Simulation summary

| formula | space group | case | method | lowest zone-center optical phonon frequency (negative if imaginary) [cm-1] |
|---|---|---|---|---|
| MgSnAs2 | Pna21 | on the lattice of MgGeAs2 | PET-MAD-S 1.6 (machine-learned potential) | 32.33 |
| Sc6CuP2 | P-62m | - | PET-OMat-S (machine-learned potential) | 106.5 |
| Al6Ga2Mn | P-62m, #189 | - | PET-OMat-S (machine-learned potential) | 70.40 |
| CoHfMnTi | P4mm, #99 | - | PBEsol | 106.6 |